First-principles data

the Σ19 (331)[1-10] symmetric tilt grain boundary in fluorite CoSi2
functional: DFT (r2SCAN)
shortest Co-Co distance: 2.71 Å
shortest Co-Si distance: 2.22 Å
shortest Si-Si distance: 2.33 Å